First-principles data

Compound	Space group	System	Functional	Remark	Result	experiment
BaSbO$_3$	#148	-	r2SCAN	-	calculated density 6.68 g/cm³; energy above the lowest-energy combination of other phases 69 meV/atom; cohesive energy 4.82 eV/atom	-
Ti$_2$O$_3$(OH)$_2$·2H$_2$O	#2	-	r2SCAN	-	enthalpy of formation -1.91 eV/atom	-
Cs$_3$Tl$_3$WO$_6$	#146	-	r2SCAN	-	enthalpy of formation -1.59 eV/atom	-
CrS	C2/c	-	r2SCAN	-	enthalpy of formation -0.88 eV/atom	formation enthalpy -155.65 kJ/mol (monoclinic, 298 K)
BaB2S4	P4/nbm	temperature: 300	r2SCAN	-	phonon thermal conductivity κ$_{ph}$ in the direction where it is highest, from the Boltzmann equation with r2SCAN at 300 K 18.54 W/m-K; smallest principal value of the lattice thermal conductivity tensor at 300 K calculated with the r²SCAN functional 3.08 W/m-K; lattice thermal conductivity anisotropy κ$_{max}$/κ$_{min}$ at 300 K (r2SCAN) 6.0; isotropic average of the lattice thermal conductivity tensor at 300 K without isotopic disorder (phonon Boltzmann equation, r2SCAN meta-GGA) 8.68 W/m-K; r2SCAN average phonon linewidth-to-frequency ratio at 300 K 1.6 %; relative coherence contribution to the lattice thermal conductivity at 300 K (BTE, r2SCAN) 2 %	-
NaMgAl(CN₂)F₄	Pnma, #62	gap: HSE06, wavelength: 546, thickness: 500	r2SCAN	-	theoretical Kane energy at the minimum direct band gap 0.00 eV	-
LaMg2Ni	Cmcm	-	linear response in PBEsol	-	electron-phonon coupling strength 0.40	-
LaPd$_2$Ga$_3$	#191	-	r2SCAN+rVV10, from the Fermi surface	-	directionally averaged Drude plasma energy 5.60 eV	-
BaSrNH	#160	-	r2SCAN+rVV10	-	calculated density 4.72 g/cm³; energy above the lowest-energy combination of other phases 13 meV/atom; cohesive energy 3.58 eV/atom	-
Bi$_2$O$_2$Se	#139	-	r2SCAN+rVV10	-	total magnetic moment per atom 0.00 μB per atom	-
CsNaMoSe$_4$	#82	-	r2SCAN+rVV10	-	total magnetic moment per atom 0.00 μB per atom	-
KSnAs	#186	-	HSE06 with spin-orbit coupling	-	minimum direct gap minus fundamental gap from HSE06 with spin-orbit coupling 0.04 eV; decrease in the HSE06 bandgap on including SOC 0.06 eV	-
AgPbMgF$_5$	#15	-	r2SCAN	-	total magnetic moment per atom 0.00 μB per atom	-
K$_5$CdP	#187	-	r2SCAN	-	enthalpy of formation -0.18 eV/atom	-
BaHfF$_6$	#148	-	r2SCAN	without LO-TO splitting	highest phonon wavenumber at q = 0 (without LO–TO splitting) 595 cm⁻¹	-
W3IrPt2	P-6m2	-	r2SCAN	-	enthalpy of formation -0.11 eV/atom	-
TiSn$_2$O$_4$	#135	-	r2SCAN	-	calculated density 5.38 g/cm³; energy above the lowest-energy combination of other phases 22 meV/atom; cohesive energy 5.43 eV/atom	-
BNH2	Cmc21	-	the Bethe-Salpeter equation (on r2SCAN's bands)	-	BSE-calculated electron–hole binding energy of the lowest-lying spin-singlet exciton 0.532 eV	-
Li$_3$Sc$_3$Ge$_2$As	#189	-	PBEsol	-	calculated density 4.09 g/cm³; density of states at the Fermi level 0.74 per eV per atom	-
Na$_2$SnI$_4$	#12	-	r2SCAN	-	calculated density 4.11 g/cm³; energy above the lowest-energy combination of other phases 10 meV/atom; cohesive energy 2.56 eV/atom	-
Li$_3$Al$_2$Nb$_3$O$_{12}$	#146	gap: HSE06, wavelength: 589, thickness: 500	r2SCAN with independent particles and HSE06's gap, where absorption reaches 1 per μm	by direct transitions alone, 0.09 eV above the indirect gap	photon energy at α = 1 × 10⁴ cm⁻¹ 4.33 eV	-
Na$_4$ZnUO$_6$	#151	-	r2SCAN	-	enthalpy of formation -2.34 eV/atom	-
BaSnGe$_4$	#191	-	r2SCAN	-	planar-surface α$_s$ 28 %; plasmonic quality factor −ε$_1$/ε$_2$ at 800 nm 1.49; power reflection coefficient at 800 nm 72 %; daylight transmittance at a film thickness of 10 nm 25 %	-
MgBC	#187	-	r2SCAN, from the optical spectrum	-	conduction-electron plasma energy 8.34 eV	-